Q: What does DFT-PBEsol give for an interstitial titanium atom in zinc-blende boron monophosphide (F-43m, #216) (q = +1, 3 unpaired spins)?
A: The titanium–boron distance for the 4 closest boron neighbors is 2.07 Å, the k_stretch(Ti–B) for the 4 nearest B atoms is 10.2 eV/Å², the titanium–phosphorus distance for the 6 closest phosphorus neighbors is 2.39 Å and the k_stretch(Ti–P) for the 6 nearest P atoms is 8.7 eV/Å².